Calculated properties

According to DFT-PBEsol, rhombohedral ScIn<sub>3</sub>B<sub>3</sub> (R3m) (biaxial ε<sub>∥</sub> = +3%, (0001) plane) has a near-Fermi-level density of states (DOS, window half-width ≈ 0.2 eV) of 0.388 states/eV per atom, an E<sub>strain</sub> of 11.55 meV/atom and a ⟨σ<sub>∥</sub>⟩ (tension positive) of 2.980 GPa. At the DFT (LDA) level, orthorhombic Ta<sub>2</sub>VTiSi<sub>4</sub> (Pmm2) (sheared by +6.75% between the [010] and [001] axes) shows a near-Fermi-level density of states (DOS, window half-width ≈ 0.2 eV) of 0.475 states/eV per atom, an E<sub>strain</sub> of 27.51 meV/atom and a shear stress of 8.924 GPa. At the RPBE+D3 level, trigonal Sn<sub>2</sub>S<sub>2</sub>SeTe (P3m1) (biaxial ε<sub>∥</sub> = -2%, (0001) plane) shows a near-Fermi-level density of states (DOS, window half-width ≈ 0.2 eV) of 0.256 states/eV per atom. According to DFT-PBE, orthorhombic TaNb<sub>2</sub>N<sub>3</sub> (Amm2) (+1.5% uniaxial deformation along [010]) has a near-Fermi-level density of states (DOS, window half-width ≈ 0.2 eV) of 0.088 states/eV per atom. According to revPBE, monoclinic Ti<sub>2</sub>Nb<sub>5</sub> (C2/m) has a near-Fermi-level density of states (DOS, window half-width ≈ 0.2 eV) of 1.552 states/eV per atom. According to DFT-PBEsol, NbN (Fm-3m) has a near-Fermi-level density of states (DOS, window half-width ≈ 0.2 eV) of 0.482 states/eV per atom and a mean carrier speed at the Fermi energy of 8.530 10⁵ m/s. According to DFT (LDA), cubic CoCu (Pm-3m) (in the unit cell of CoPd) has a near-Fermi-level density of states (DOS, window half-width ≈ 0.2 eV) of 1.233 states/eV per atom, a mean carrier speed at the Fermi energy of 2.597 10⁵ m/s, an electron spin polarization in an energy window around E<sub>F</sub> of -71.94 % and a maximum spin magnetic moment on a single atom of 1.566 μB. At the DFT (r2SCAN) level, rhombohedral ZrTa<sub>3</sub>C<sub>4</sub> (R-3m) shows a near-Fermi-level density of states (DOS, window half-width ≈ 0.2 eV) of 0.271 states/eV per atom. According to DFT (r2SCAN), NbSnSe2Te2 (P2/m) (-4.5% biaxial strain in the (001) plane) has a near-Fermi-level density of states (DOS, window half-width ≈ 0.2 eV) of 0.383 states/eV per atom. At the DFT-PBEsol level, hexagonal TiFeAs (P-62m) shows a near-Fermi-level density of states (DOS, window half-width ≈ 0.2 eV) of 0.642 states/eV per atom, an electron spin polarization in an energy window around E<sub>F</sub> of -24.87 % and a maximum spin magnetic moment on a single atom of 1.299 μB. At the DFT-PBEsol level, monoclinic CoPt<sub>2</sub>NiSi<sub>4</sub> (Pm) (biaxial ε<sub>∥</sub> = -1%, (010) plane) (remark: doubtful: the average over energy may be far from the value at the Fermi level itself, and can even change the other way) shows a near-Fermi-level density of states (DOS, window half-width ≈ 0.2 eV) of 0.287 states/eV per atom. At the optB88-vdW level, orthorhombic NbMo<sub>3</sub> (Cmmm) (uniaxially strained by +2% along [010], zero transverse strain) shows a near-Fermi-level density of states (DOS, window half-width ≈ 0.2 eV) of 0.538 states/eV per atom, a mean carrier speed at the Fermi energy of 6.951 10⁵ m/s, an E<sub>strain</sub> of 7.020 meV/atom and a tension-positive uniaxial stress of 6.879 GPa.